Simulation summary

transition-state theory on r2SCAN-D4//PBE0-D3(BJ) predicts that the gas-phase reaction Ta(OMe)5 + HF → TaF(OMe)4 + MeOH (remark: not checked against measurements; the reactants first form a complex; a lower saddle may have been missed; the barrier from the reactants' complex may be much higher) has a log10 of the pseudo-first-order rate constant in s⁻¹ at 100 Pa of co-reactant and 200 °C of 6.7, a log10 of the pseudo-first-order rate constant in s⁻¹ at 100 Pa of co-reactant and 300 °C of 5.9 and a log10 of the pseudo-first-order rate constant in s⁻¹ at 100 Pa of co-reactant and 400 °C of 5.3. transition-state theory on r2SCAN-D4//PBE0-D3(BJ) gives the gas-phase reaction TiCl4 + NH3 → TiCl3(NH2) + HCl (remark: not checked against measurements; the barrier from the reactants' complex may be much higher) a log10 of the pseudo-first-order rate constant in s⁻¹ at 100 Pa of co-reactant and 200 °C of -4.4, a log10 of the pseudo-first-order rate constant in s⁻¹ at 100 Pa of co-reactant and 300 °C of -3.1 and a log10 of the pseudo-first-order rate constant in s⁻¹ at 100 Pa of co-reactant and 400 °C of -2.1. transition-state theory on ωB97M-V//PBE0-D3(BJ) predicts that the gas-phase reaction TiCp2Me2 + H2 → TiCpHMe2 + CpH (remark: not checked against measurements) has a log10 of the pseudo-first-order rate constant in s⁻¹ at 100 Pa of co-reactant and 200 °C of -19.2, a log10 of the pseudo-first-order rate constant in s⁻¹ at 100 Pa of co-reactant and 300 °C of -15.0 and a log10 of the pseudo-first-order rate constant in s⁻¹ at 100 Pa of co-reactant and 400 °C of -12.0. transition-state theory on ωB97M-V//PBE0-D3(BJ) gives the gas-phase reaction SiMe3(OMe) + NH3 → SiMe2(NH2)(OMe) + CH4 (remark: not checked against measurements; the barrier from the reactants' complex may be much higher) a log10 of the pseudo-first-order rate constant in s⁻¹ at 100 Pa of co-reactant and 200 °C of -19.8, a log10 of the pseudo-first-order rate constant in s⁻¹ at 100 Pa of co-reactant and 300 °C of -15.9 and a log10 of the pseudo-first-order rate constant in s⁻¹ at 100 Pa of co-reactant and 400 °C of -13.2. transition-state theory on PBE0-D3(BJ) gives the gas-phase reaction Ga(Me-amd) + H2O → Ga(OH) + HMe-amd (Me-amd: N,N'-dimethylacetamidinato) (remark: not checked against measurements; the saddle lies below the separated products; the reactants first form a complex; the barrier from the reactants' complex may be much higher) a log10 of the pseudo-first-order rate constant in s⁻¹ at 100 Pa of co-reactant and 200 °C of 4.2, a log10 of the pseudo-first-order rate constant in s⁻¹ at 100 Pa of co-reactant and 300 °C of 3.8 and a log10 of the pseudo-first-order rate constant in s⁻¹ at 100 Pa of co-reactant and 400 °C of 3.5. transition-state theory on ωB97M-V//PBE0-D3(BJ) predicts that the gas-phase reaction GaMe3 + HF → GaMe2F + CH4 (remark: not checked against measurements; the barrier from the reactants' complex may be much higher) has a log10 of the pseudo-first-order rate constant in s⁻¹ at 100 Pa of co-reactant and 200 °C of 1.3, a log10 of the pseudo-first-order rate constant in s⁻¹ at 100 Pa of co-reactant and 300 °C of 1.6 and a log10 of the pseudo-first-order rate constant in s⁻¹ at 100 Pa of co-reactant and 400 °C of 1.9. transition-state theory on ωB97M-V//PBE0-D3(BJ) predicts that the gas-phase reaction Ta(NtBu)(NEt2)3 + H2 → Ta(NtBu)H(NEt2)2 + HNEt2 (remark: not checked against measurements) has a log10 of the pseudo-first-order rate constant in s⁻¹ at 100 Pa of co-reactant and 200 °C of -9.0, a log10 of the pseudo-first-order rate constant in s⁻¹ at 100 Pa of co-reactant and 300 °C of -6.8 and a log10 of the pseudo-first-order rate constant in s⁻¹ at 100 Pa of co-reactant and 400 °C of -5.3. transition-state theory on CCSD(T)//PBE0-D3(BJ) predicts that the gas-phase reaction AsI3 + H2O → AsI2(OH) + HI (remark: not checked against measurements; the barrier from the reactants' complex may be much higher) has a log10 of the pseudo-first-order rate constant in s⁻¹ at 100 Pa of co-reactant and 200 °C of -6.3, a log10 of the pseudo-first-order rate constant in s⁻¹ at 100 Pa of co-reactant and 300 °C of -4.7 and a log10 of the pseudo-first-order rate constant in s⁻¹ at 100 Pa of co-reactant and 400 °C of -3.6. transition-state theory on PBE0-D3(BJ) predicts that the gas-phase reaction As(NEt2)3 + NH3 → As(NH2)(NEt2)2 + HNEt2 (remark: not checked against measurements; the barrier from the reactants' complex may be much higher) has a log10 of the pseudo-first-order rate constant in s⁻¹ at 100 Pa of co-reactant and 200 °C of -12.4, a log10 of the pseudo-first-order rate constant in s⁻¹ at 100 Pa of co-reactant and 300 °C of -9.9 and a log10 of the pseudo-first-order rate constant in s⁻¹ at 100 Pa of co-reactant and 400 °C of -8.1. transition-state theory on CCSD(T)//ωB97M-V gives the gas-phase reaction In(NEtMe)3 + H2S → In(NEtMe)2(SH) + HNEtMe (remark: not checked against measurements; the reactants first form a complex; the barrier from the reactants' complex may be much higher) a log10 of the pseudo-first-order rate constant in s⁻¹ at 100 Pa of co-reactant and 200 °C of 4.7, a log10 of the pseudo-first-order rate constant in s⁻¹ at 100 Pa of co-reactant and 300 °C of 4.2 and a log10 of the pseudo-first-order rate constant in s⁻¹ at 100 Pa of co-reactant and 400 °C of 3.8. transition-state theory on PBE0-D3(BJ)//ωB97M-V gives the gas-phase reaction NiCl2 + H2 → NiHCl + HCl (remark: not checked against measurements; the saddle lies below the separated products; oxidative addition wasn't searched) a log10 of the pseudo-first-order rate constant in s⁻¹ at 100 Pa of co-reactant and 200 °C of -5.9, a log10 of the pseudo-first-order rate constant in s⁻¹ at 100 Pa of co-reactant and 300 °C of -3.8 and a log10 of the pseudo-first-order rate constant in s⁻¹ at 100 Pa of co-reactant and 400 °C of -2.4. transition-state theory on PBE0-D3(BJ) predicts that the gas-phase reaction SnMe4 + HF → SnMe3F + CH4 (remark: not checked against measurements; the barrier from the reactants' complex may be much higher) has a log10 of the pseudo-first-order rate constant in s⁻¹ at 100 Pa of co-reactant and 200 °C of -5.5, a log10 of the pseudo-first-order rate constant in s⁻¹ at 100 Pa of co-reactant and 300 °C of -3.9 and a log10 of the pseudo-first-order rate constant in s⁻¹ at 100 Pa of co-reactant and 400 °C of -2.8. transition-state theory on ωB97M-V//PBE0-D3(BJ) predicts that the gas-phase reaction YCp3 + NH3 → YCp2(NH2) + CpH (remark: not checked against measurements; the saddle lies below the separated products; the barrier from the reactants' complex may be much higher) has a log10 of the pseudo-first-order rate constant in s⁻¹ at 100 Pa of co-reactant and 200 °C of -4.7, a log10 of the pseudo-first-order rate constant in s⁻¹ at 100 Pa of co-reactant and 300 °C of -3.4 and a log10 of the pseudo-first-order rate constant in s⁻¹ at 100 Pa of co-reactant and 400 °C of -2.4. transition-state theory on r2SCAN-D4//PBE0-D3(BJ) predicts that the gas-phase reaction SeF2 + H2O → SeF(OH) + HF (remark: not checked against measurements; the barrier from the reactants' complex may be much higher) has a log10 of the pseudo-first-order rate constant in s⁻¹ at 100 Pa of co-reactant and 200 °C of -6.8, a log10 of the pseudo-first-order rate constant in s⁻¹ at 100 Pa of co-reactant and 300 °C of -5.1 and a log10 of the pseudo-first-order rate constant in s⁻¹ at 100 Pa of co-reactant and 400 °C of -4.0. transition-state theory on ωB97M-V//PBE0-D3(BJ) predicts that the gas-phase reaction Si2Cl6 + NH3 → SiCl3(NH2) + SiHCl3 (remark: not checked against measurements; the barrier from the reactants' complex may be much higher) has a log10 of the pseudo-first-order rate constant in s⁻¹ at 100 Pa of co-reactant and 200 °C of -10.6, a log10 of the pseudo-first-order rate constant in s⁻¹ at 100 Pa of co-reactant and 300 °C of -8.2 and a log10 of the pseudo-first-order rate constant in s⁻¹ at 100 Pa of co-reactant and 400 °C of -6.5. transition-state theory on ωB97M-V//PBE0-D3(BJ) gives the gas-phase reaction Te(OEt)2 + H2O → Te(OH)(OEt) + EtOH (remark: not checked against measurements; the barrier from the reactants' complex may be much higher) a log10 of the pseudo-first-order rate constant in s⁻¹ at 100 Pa of co-reactant and 200 °C of -4.1, a log10 of the pseudo-first-order rate constant in s⁻¹ at 100 Pa of co-reactant and 300 °C of -3.0 and a log10 of the pseudo-first-order rate constant in s⁻¹ at 100 Pa of co-reactant and 400 °C of -2.2. transition-state theory on ωB97M-V//PBE0-D3(BJ) gives the gas-phase reaction GaH3 + HF → GaH2F + H2 (remark: not checked against measurements; the barrier from the reactants' complex may be much higher) a log10 of the pseudo-first-order rate constant in s⁻¹ at 100 Pa of co-reactant and 200 °C of 1.6, a log10 of the pseudo-first-order rate constant in s⁻¹ at 100 Pa of co-reactant and 300 °C of 2.0 and a log10 of the pseudo-first-order rate constant in s⁻¹ at 100 Pa of co-reactant and 400 °C of 2.3. transition-state theory on r2SCAN-D4//PBE0-D3(BJ) gives the gas-phase reaction Co(dmap)2 + H2O → Co(OH)(dmap) + Hdmap (dmap: 1-dimethylamino-2-propoxo) (remark: not checked against measurements; the saddle lies below the separated products; the products need a change of spin; the barrier from the reactants' complex may be much higher) a log10 of the pseudo-first-order rate constant in s⁻¹ at 100 Pa of co-reactant and 200 °C of -0.9, a log10 of the pseudo-first-order rate constant in s⁻¹ at 100 Pa of co-reactant and 300 °C of 0.7 and a log10 of the pseudo-first-order rate constant in s⁻¹ at 100 Pa of co-reactant and 400 °C of 1.0. transition-state theory on ωB97M(2)//PBE0-D3(BJ) predicts that the gas-phase reaction ScMe3 + NH3 → ScMe2(NH2) + CH4 (remark: not checked against measurements; the reactants first form a complex; the barrier from the reactants' complex may be much higher) has a log10 of the pseudo-first-order rate constant in s⁻¹ at 100 Pa of co-reactant and 400 °C of 6.7. transition-state theory on ωB97M-V//PBE0-D3(BJ) gives the gas-phase reaction Hf(MeCp)2Me(OMe) + NH3 → Hf(MeCp)Me(NH2)(OMe) + MeCpH (remark: not checked against measurements; the barrier from the reactants' complex may be much higher) a log10 of the pseudo-first-order rate constant in s⁻¹ at 100 Pa of co-reactant and 200 °C of -12.8, a log10 of the pseudo-first-order rate constant in s⁻¹ at 100 Pa of co-reactant and 300 °C of -10.2 and a log10 of the pseudo-first-order rate constant in s⁻¹ at 100 Pa of co-reactant and 400 °C of -8.3. transition-state theory on ωB97M-V//PBE0-D3(BJ) predicts that the gas-phase reaction SeH2 + NH3 → SeH(NH2) + H2 (remark: not checked against measurements; the barrier from the reactants' complex may be much higher) has a log10 of the pseudo-first-order rate constant in s⁻¹ at 100 Pa of co-reactant and 200 °C of -31.1, a log10 of the pseudo-first-order rate constant in s⁻¹ at 100 Pa of co-reactant and 300 °C of -25.2 and a log10 of the pseudo-first-order rate constant in s⁻¹ at 100 Pa of co-reactant and 400 °C of -21.0. transition-state theory on r2SCAN-D4//PBE0-D3(BJ) gives the gas-phase reaction SiH2(NMe2)2 + NH3 → SiH2(NH2)(NMe2) + HNMe2 (remark: not checked against measurements; the barrier from the reactants' complex may be much higher) a log10 of the pseudo-first-order rate constant in s⁻¹ at 100 Pa of co-reactant and 200 °C of -8.8, a log10 of the pseudo-first-order rate constant in s⁻¹ at 100 Pa of co-reactant and 300 °C of -7.0 and a log10 of the pseudo-first-order rate constant in s⁻¹ at 100 Pa of co-reactant and 400 °C of -5.7. transition-state theory on ωB97M(2)//PBE0-D3(BJ) predicts that the gas-phase reaction Ga(NEtMe)3 + HF → GaF(NEtMe)2 + HNEtMe (remark: not checked against measurements; the reactants first form a complex; the barrier from the reactants' complex may be much higher; at the collision or kT/h limit) has a log10 of the pseudo-first-order rate constant in s⁻¹ at 100 Pa of co-reactant and 200 °C of 6.9. transition-state theory on PBE0-D3(BJ) gives the gas-phase reaction Si2H6 + NH3 → SiH3(NH2) + SiH4 (remark: not checked against measurements; the barrier from the reactants' complex may be much higher) a log10 of the pseudo-first-order rate constant in s⁻¹ at 100 Pa of co-reactant and 200 °C of -12.9, a log10 of the pseudo-first-order rate constant in s⁻¹ at 100 Pa of co-reactant and 300 °C of -10.1 and a log10 of the pseudo-first-order rate constant in s⁻¹ at 100 Pa of co-reactant and 400 °C of -8.0. transition-state theory on PBE0-D3(BJ)//ωB97M-V gives the gas-phase reaction Ge(acac)2 + H2O → Ge(OH)(acac) + Hacac (acac: acetylacetonato) (remark: not checked against measurements; the barrier from the reactants' complex may be much higher) a log10 of the pseudo-first-order rate constant in s⁻¹ at 100 Pa of co-reactant and 200 °C of -0.2, a log10 of the pseudo-first-order rate constant in s⁻¹ at 100 Pa of co-reactant and 300 °C of 0.3 and a log10 of the pseudo-first-order rate constant in s⁻¹ at 100 Pa of co-reactant and 400 °C of 0.7. transition-state theory on CCSD(T)//PBE0-D3(BJ) predicts that the gas-phase reaction WCl4 + H2 → WHCl3 + HCl (remark: not checked against measurements; oxidative addition wasn't searched) has a log10 of the pseudo-first-order rate constant in s⁻¹ at 100 Pa of co-reactant and 200 °C of -8.9, a log10 of the pseudo-first-order rate constant in s⁻¹ at 100 Pa of co-reactant and 300 °C of -6.4 and a log10 of the pseudo-first-order rate constant in s⁻¹ at 100 Pa of co-reactant and 400 °C of -4.7. transition-state theory on PBE0-D3(BJ) gives the gas-phase reaction SiH3(NSi2H6) + NH3 → SiH2(NH2)(NSi2H6) + H2 (NSi2H6: disilylamido) (remark: not checked against measurements; the barrier from the reactants' complex may be much higher) a log10 of the pseudo-first-order rate constant in s⁻¹ at 100 Pa of co-reactant and 200 °C of -11.7, a log10 of the pseudo-first-order rate constant in s⁻¹ at 100 Pa of co-reactant and 300 °C of -9.3 and a log10 of the pseudo-first-order rate constant in s⁻¹ at 100 Pa of co-reactant and 400 °C of -7.5. transition-state theory on ωB97M-V//PBE0-D3(BJ) gives the gas-phase reaction IrCl(CO)2 + NH3 → Ir(NH2)(CO)2 + HCl (remark: not checked against measurements; the saddle lies below the separated products; a lower saddle may have been missed; the barrier from the reactants' complex may be much higher) a log10 of the pseudo-first-order rate constant in s⁻¹ at 100 Pa of co-reactant and 200 °C of -3.3, a log10 of the pseudo-first-order rate constant in s⁻¹ at 100 Pa of co-reactant and 300 °C of -2.3 and a log10 of the pseudo-first-order rate constant in s⁻¹ at 100 Pa of co-reactant and 400 °C of -1.6. transition-state theory on ωB97M(2)//PBE0-D3(BJ) gives the gas-phase reaction Co(acac)(cod) + H2 → CoH(cod) + Hacac (acac: acetylacetonato, cod: 1,5-cyclooctadiene) (remark: not checked against measurements; the saddle lies below the separated products; a ground state's spin is unsure; oxidative addition wasn't searched) a log10 of the pseudo-first-order rate constant in s⁻¹ at 100 Pa of co-reactant and 200 °C of -10.3, a log10 of the pseudo-first-order rate constant in s⁻¹ at 100 Pa of co-reactant and 300 °C of -6.6 and a log10 of the pseudo-first-order rate constant in s⁻¹ at 100 Pa of co-reactant and 400 °C of -4.7. transition-state theory on PBE0-D3(BJ) gives the gas-phase reaction TiMe4 + HF → TiMe3F + CH4 (remark: not checked against measurements; the reactants first form a complex; the barrier from the reactants' complex may be much higher) a log10 of the pseudo-first-order rate constant in s⁻¹ at 100 Pa of co-reactant and 200 °C of 4.0, a log10 of the pseudo-first-order rate constant in s⁻¹ at 100 Pa of co-reactant and 300 °C of 3.9 and a log10 of the pseudo-first-order rate constant in s⁻¹ at 100 Pa of co-reactant and 400 °C of 3.8. transition-state theory on ωB97M-V//PBE0-D3(BJ) predicts that the gas-phase reaction ZrCp2Me2 + HF → ZrCpMe2F + CpH (remark: not checked against measurements; the barrier from the reactants' complex may be much higher) has a log10 of the pseudo-first-order rate constant in s⁻¹ at 100 Pa of co-reactant and 200 °C of -4.3, a log10 of the pseudo-first-order rate constant in s⁻¹ at 100 Pa of co-reactant and 300 °C of -3.0 and a log10 of the pseudo-first-order rate constant in s⁻¹ at 100 Pa of co-reactant and 400 °C of -2.1. transition-state theory on ωB97M(2)//PBE0-D3(BJ) gives the gas-phase reaction Ir(hfac)(cod) + H2 → IrH(cod) + Hhfac (cod: 1,5-cyclooctadiene, hfac: hexafluoroacetylacetonato) (remark: not checked against measurements; the saddle lies below the separated products; oxidative addition wasn't searched) a log10 of the pseudo-first-order rate constant in s⁻¹ at 100 Pa of co-reactant and 200 °C of -13.2, a log10 of the pseudo-first-order rate constant in s⁻¹ at 100 Pa of co-reactant and 300 °C of -8.9 and a log10 of the pseudo-first-order rate constant in s⁻¹ at 100 Pa of co-reactant and 400 °C of -5.9.